Simulation summary

- TiN(001)/Ag(111) interface: r2SCAN+rVV10 interfacial work of separation 1.40 J/m², metal–substrate work of adhesion W_a (not exceeding 2σ_metal) 1.40 J/m², equilibrium wetting angle θ_eq 83 deg, interfacial separation 2.75 Å
- tetragonal Ga2AsP(100) [zincblende (110)]/rhombohedral Ca2PI(10-11) junction: r2SCAN+rVV10 interfacial work of separation 0.48 J/m², minimum distance across the interface d_min 2.27 Å, interfacial dipole energy 1.03 eV
- TiSi2(021) [Cmcm]/orthorhombic SnS(100) junction: r2SCAN+rVV10 (remark: this method failed a lab check: work of separation) interfacial work of separation 0.61 J/m²
- Fm-3m ScS(100) on Fm-3m InTe(111): r2SCAN+rVV10 interfacial work of separation 1.02 J/m², minimum distance across the interface d_min 2.88 Å, ΔΦ (ScS relative to InTe) -2.25 eV
- tetragonal Ga2AsP(001) [zincblende (100)]/monoclinic Bi2O3(10-1) junction: r2SCAN+rVV10 interfacial work of separation 0.89 J/m², minimum distance across the interface d_min 1.82 Å, interfacial dipole energy 1.50 eV
- tetragonal Pd4S(110)/fcc Pt(111) junction: r2SCAN+rVV10 interfacial work of separation 3.50 J/m², minimum distance across the interface d_min 2.65 Å, ΔΦ (Pd4S relative to Pt) -1.08 eV
- tetragonal Cu2CdSiTe4(001)/zinc-blende ZnTe(100) junction: r2SCAN+rVV10 interfacial work of separation 0.91 J/m², minimum distance across the interface d_min 2.54 Å, interfacial dipole energy -0.68 eV
- WC-type MoP(10-10)/rhombohedral BaTiO3(11-20) junction: r2SCAN+rVV10 (remark: this method failed a lab check: work of separation) interfacial work of separation 0.92 J/m²
- LaScO3(100)/Ru(0001) interface: r2SCAN+rVV10 (remark: this method failed a lab check: a work of adhesion's change between two substrates) interfacial work of separation 1.76 J/m², metal–substrate work of adhesion W_a (not exceeding 2σ_metal) 1.76 J/m², equilibrium wetting angle θ_eq 117 deg
- cubic TaC(100)/hexagonal SrAg5(10-10) junction: r2SCAN+rVV10 interfacial work of separation 1.40 J/m², minimum distance across the interface d_min 2.43 Å, ΔΦ (TaC relative to SrAg5) 0.53 eV
- IrO2(101)/CuAu(101) interface: r2SCAN+rVV10 interfacial work of separation 1.80 J/m², metal–substrate work of adhesion W_a (not exceeding 2σ_metal) 1.80 J/m², equilibrium wetting angle θ_eq 74 deg, interfacial separation 1.69 Å
- hexagonal WB2(0001)/tetragonal BaAl2Te4(100) junction: r2SCAN+rVV10 (remark: this method failed a lab check: work of separation) interfacial work of separation 2.09 J/m²
- tetragonal FePt(101)/trigonal SrMg2As2(10-11) junction: r2SCAN+rVV10 (remark: this method failed a lab check: work of separation) interfacial work of separation 1.27 J/m²
- hexagonal PtSb(10-10)/tetragonal YSi2(001) junction: r2SCAN+rVV10 interfacial work of separation 1.44 J/m², minimum distance across the interface d_min 2.38 Å, ΔΦ (PtSb relative to YSi2) 0.14 eV
- trigonal SrSb2O6(11-20)/monoclinic TiS3(10-1) junction: r2SCAN+rVV10 interfacial work of separation 0.57 J/m², minimum distance across the interface d_min 1.83 Å, interfacial dipole energy -0.33 eV
- triclinic Ca2V2O7(001)/tetragonal InGaP2(100) [zincblende (110)] junction: r2SCAN+rVV10 interfacial work of separation 0.56 J/m², minimum distance across the interface d_min 2.26 Å, interfacial dipole energy -1.12 eV